{"formula": "rutile TiO2 with 2 Al_Ti and 1 V_O per 16-f.u. cell", "case": "lowest-energy config. found, fully strained (110) epi film on SnO2, SG P1", "xc": "LDA", "remark": "not checked against measurements; the rutile cell can't hold a distortion that may lower it; for one orientation of the dopants", "strain energy relative to the unstrained cell [meV per formula unit]": 345.6, "mean biaxial stress (negative if compressive) [GPa]": 17.4, "in-plane strain imposed via the basal lattice parameter (positive = tensile) [%]": 4.15, "in-plane strain ε_c imposed through lattice constant c (tensile > 0) [%]": 9.60}
{"formula": "Ruddlesden-Popper Ba2HfO4", "case": "(001) film at -2% biaxial strain, space group I4/mmm", "xc": "LDA", "remark": "not checked against measurements", "strain energy relative to the unstrained cell [meV per formula unit]": 86.4, "mean biaxial stress (negative if compressive) [GPa]": -6.5}